When cubic K2SnBr6 (Fm-3m) is calculated with MACE-MPA-0+D3(BJ) (machine-learned potential), the volume is 32.5 Å^3/atom. When CuInO2 (P-6m2) is calculated with MACE-MPA-0 (machine-learned potential), the enthalpy of formation is -0.98 eV/atom. We ran LDA on Ni₂Fe₃ (P4/mmm) and found that its density of electronic states g(E) within roughly 0.2 eV on either side of the Fermi level is 1.453 states/eV per atom, its spin polarization near EF is -7.04 % and its highest spin magnetic moment among all atomic sites is 2.592 μ_B. As measured, Fe0.6Ni0.4 (alloy, Fm-3m) has an ordered moment of 2.44 μB (polycrystal, for Fe, 298 K, disordered, neutron scattering). When trigonal Se is calculated with PET-MAD-S 1.6 (machine-learned potential), the compression modulus is 8 GPa. As measured, it has a bulk modulus of 7.9 GPa (298 K, isothermal, crystalline). When ordered Cd₂PbS₂.₅Te₀.₅ (P3m1) is calculated with revPBE, the CBM effective mass is 0.29 m₀. When In2GaSb3 (P3m1) is calculated with r²SCAN, the volume is 33.1 Å^3/atom. When GaAl2Sb3 (Imm2) is calculated with GGA-PBEsol, the enthalpy of formation is -0.11 eV/atom. When HfSiC₂ (P3m1) is calculated with GGA-PBE, the softest optical mode frequency at q = 0 (negative if unstable) is 13.86 1/cm. We ran PET-OMAD-S (machine-learned potential) on Tl9Sb2AsS9 (P3m1) (+2% biaxial strain in the (11-20) plane) and found that its strain energy per atom is 2.352 meV/atom and its direction-averaged in-plane stress σip (positive for tension) is 0.682 GPa. We ran PBE+D3(BJ) on WO2 (P63/mmc) and found that its mass per unit volume is 10.36 g cm⁻³, its average nearest-neighbor distance is 2.045 Å, its cell parameter a is 2.824 Å, its cell parameter along the c axis is 10.02 Å and its avg. NN distance at the W site (6 neighbors) is 2.045 Å. Experimentally, WO2 (monoclinic, P21/c) has a density of 10.8 g/cm³ (298 K). When zinc-blende GaN (F-43m) (at 1.5 GPa) is calculated with rVV10, the computed band gap Eg is 1.45 eV. Experimentally, GaN (zincblende, F-43m) at ambient pressure has a band gap of 3.3 eV (0 K, direct). We ran GGA-PBE on ordered HgS₀.₅Te₀.₅ (P3m1) (P = 1.5 GPa) and found that its cell parameter a is 4.417 Å, its cell parameter along the c axis is 7.282 Å, its mass per unit volume is 7.570 g cm⁻³, its average nearest-neighbor distance is 2.642 Å and its avg. NN distance at the Hg site (4 neighbors) is 2.719 Å. When GaGe2SbTe5 (P3m1) is calculated with GGA-PBE, the density of electronic states g(E) within roughly 0.2 eV on either side of the Fermi level is 0.283 states/eV per atom. We ran GGA-PBEsol on Ru7Pt3 (Amm2) and found that its density of electronic states g(E) within roughly 0.2 eV on either side of the Fermi level is 1.019 states/eV per atom. We ran GGA-PBEsol on rock-salt ScC (Fm-3m) and found that its compression modulus is 164 GPa. When FeOCl (P2/c) (-1% uniaxial strain along [100]) is calculated with rVV10, the highest spin magnetic moment among all atomic sites is 3.332 μ_B, the strain energy per atom is 0.484 meV/atom and the tension-positive uniaxial stress is -0.983 GPa. When a nanosheet of ordered SnS₁.₂₅Te₀.₅Se₀.₂₅ is calculated with vdW-DF-cx (remark: doubtful), the WF is 5.19 eV. We ran r²SCAN+D3(BJ) on ordered W₀.₅Mo₀.₅SeTe (P-6m2) (+1.5% biaxial strain parallel to (0001)) and found that its strain energy per atom is 5.788 meV/atom and its direction-averaged in-plane stress σip (positive for tension) is 2.738 GPa. When GaCuK₂Cl₆ (Fm-3m) is calculated with SevenNet-0 (machine-learned potential), the volume is 24.2 Å^3/atom. When a nanosheet of FeCdPBr is calculated with HSE06 (remark: not the ground state; doubtful: this k-mesh is coarse for a metal), the WF is 5.37 eV. We ran GLLB-SC on ordered Ga₀.₅Al₀.₅N (Pmn2₁) (+2.4% strain applied along the [100] axis) and found that its CBM effective mass is 0.26 m₀. When CdCu (Pm-3m) (+0.5% biaxial strain parallel to (001)) is calculated with PET-OMat-S (machine-learned potential), the softest optical mode frequency at q = 0 (negative if unstable) is 152.3 1/cm. We ran r²SCAN on ordered TiW₀.₅Mo₀.₅C₂ (C2/m) (+1% biaxial strain parallel to (001)) and found that its density of electronic states g(E) within roughly 0.2 eV on either side of the Fermi level is 0.313 states/eV per atom, its strain energy per atom is 4.229 meV/atom and its direction-averaged in-plane stress σip (positive for tension) is 6.704 GPa. When elpasolite LaLiCs₂Br₆ (Fm-3m) is calculated with SevenNet-0 (machine-learned potential) (remark: without LO-TO splitting), the highest phonon wavenumber at q = 0 (without LO–TO splitting) is 165 1/cm.